DFT results

compound, case, functional, remark, result
TiO2 (amorphous), "reaction Ti-O + H2 → Ti-H + H-O of one molecule with one Ti-O bond, at one 1.87 Å bond picked for a low transition state, with the attacked Ti bonded to 5 O, and the leaving O to 3 Ti at angles of 101° and 124° to the bond", r²SCAN+rVV10, "barely checked against measurements; a learned potential made the glass; other bonds change too; probably about 0.2 eV too low, to judge by coupled cluster on molecules; the search is unsure in glasses with a metal; reducing the cations instead may be far more favourable; the attacked bond doesn't fully break", transition-state energy relative to the gas-phase molecule and pristine glass 1.13 eV
monoclinic (P21/c) Hf0.75Zr0.25O2 with Ga on 6.25% of the cation sites and compensating vacancies on 1.56% of the O sites, "stress-free, one quasi-random Hf23Zr7Ga2O63 cell", r²SCAN+rVV10, -, monoclinic angle β 99.2 °; cell volume normalized per cation site 34.31 Å³
an adlayer of SiH on Ru(10-11), 0.93 nm² cell, rev-vdW-DF2, -, "integral formation energy per adsorbate at 15.1 nm⁻², SiH4(g)/H2(g) references -1.51 eV"
clean GaN(000-1)-(2×2) with Ga adatoms, "reaction GaCl3(g) → GaCl2* + Cl* (dissociative adsorption; GaCl2 goes to the N rest atom and Cl to the Ga adatom) at an adatom and the nearest rest atom (bare Ga and bare N), 1.05 nm² cell", transition-state theory on r²SCAN+rVV10, this method missed its lab check on barriers, "log k (base 10, s⁻¹) referenced to the adsorbed state, T = 700 °C 10.8; log k (base 10, s⁻¹) referenced to the adsorbed state, T = 900 °C 11.2; log k (base 10, s⁻¹) referenced to the adsorbed state, T = 1100 °C 11.5"
O3 adsorbed on amorphous Si3N4 with 4.3 NH2 and 4.3 NH per nm², "coverage 0.86 per nm², reacted: split into O2 (unbound) and O (on Si), 1 O-O bond opened", HSE06-D3//r²SCAN+rVV10, "not checked against measurements; one small patch, and a learned potential made the glass; the surface is metastable, as it has a lower form; other products may be lower", reactive adsorption energy E_ads vs. gas-phase adsorbate (more negative = stronger binding) -1.44 eV
"hydroxylated α-Al2O3(0001), with 15.3 bridging OH per nm²", "Al atom (in C2H6AlO3; bonded to O and C, and to 3 O of the surface) of the adsorbed product of the step O-AlMe2* + O3 → O-AlMe(OOOMe)* (earlier: AlMe3 monomer binds at O-H and loses Me as CH4), coverage 0.73 per nm²", HSE06 ΔSCF on r²SCAN+rVV10 geometries, "its lab check passed, but had no case like this; its calibration, in a metal, may not carry over; the product may have lower forms", "Al 2p3/2 binding energy (referenced to the vacuum level of the adsorbate-free surface, calibrated to one measured line) 77.38 eV"
densified non-crystalline SiO2, one H2O molecule, rev-vdW-DF2 on r²SCAN+rVV10 geometries, not checked against measurements; the glass is a bond-switching model, "binding energy at the deepest site in the host (free gas as zero, negative if bound, median across 5 cells) -0.49 eV"
"Si(110), with one H on each top Si atom, after adsorbing 3.2 HCl per nm²", 1.25 nm² cell, r²SCAN+rVV10, "a rebuilt layer, which a real surface needn't reach; this method missed its lab check on level shifts", valence band maximum of the slab's upper half relative to vacuum -5.33 eV; LUMO level of the upper half of the slab relative to vacuum -4.01 eV